formula	system	theory	remark	thermodynamic transition level ε(0/-1) relative to the β-Ga2O3 VBM [eV]
Mg on Ga's site near the interface of amorphous Al2O3 on β-Ga2O3(-201)	at a depth of 2.2 Å inside the β-Ga2O3, measured from interface 1	HSE06 hybrid DFT	one site in one model; this method missed its lab check	0.87